Simulation summary

ωB97X-D3(BJ) gives the reactant complex of the gas-phase oxidative addition RhCl(CO) + PH3 → RhH(PH2)Cl(CO) (triplet) a phosphorus–hydrogen distance for the bond that the reaction cleaves of 1.41 Å, a bond order (Mayer) of the P–H bond broken on going from reactants to products of 0.96, a d(Rh–P) for the bond formed by the reaction of 2.37 Å, a Mayer bond order for the rhodium–phosphorus bond established in the course of the reaction of 0.70, a d(Rh–H) for the bond formed by the reaction of 3.22 Å and a Mayer bond order for the rhodium–hydrogen bond established in the course of the reaction of 0.00.